Crystal & Symmetry & System & Theory & Result \\
\hline
LiHfRhSn & F-43m & - & DFT (PBEsol) & lowest optical phonon at the zone centre (negative if imaginary) 156.0 cm⁻¹; mean electronic relative permittivity 17.12; long-wavelength refractive index (mean over directions) 4.137; birefringence (extraordinary less ordinary index) 0.000 \\
Sr$_3$Al$_3$Si$_2$SbO$_{14}$ & P321 & biaxially strained by +0.75% in the (0001) plane & mBEEF & calculated smallest direct gap 5.065 eV \\
Ba2TiGeO6 & P4/mmm & - & HSE12s & calculated smallest direct gap 4.342 eV; median energy of the optical transitions 10.26 eV \\
Pb$_2$SSe & R3m & - & optPBE-vdW & energy of formation -0.59 eV per atom \\
Pd$_2$Te$_3$ & R-3m & - & optB88-vdW & volume 24.9 Å³ per atom \\
Co2Au2InSb & P-6m2 & - & SevenNet-l3i5 (machine-learned potential) & lowest optical phonon at the zone centre (negative if imaginary) -103.5 cm⁻¹ \\
KZnInCl$_6$ & P312 & - & r2SCAN meta-GGA & hole mass (harmonic mean over directions) 2.410 m_e; shear modulus (Hill average) 8.96 GPa; Young's modulus (Hill average) 23.52 GPa; elastic constant C11 47.92 GPa; elastic constant C12 22.90 GPa \\
PbZn2O3 & Immm & at 10 GPa & HSE06 hybrid DFT & mean electron mass 0.82 electron masses \\